crystal, system, method, remark, shortest F(adsorbate)-Au(surface) bond length [Å]
F atom adsorbed on the clean Au(111) surface, coverage 0.86 per nm², r2SCAN+rVV10, the real surface's reconstruction is left out, 2.35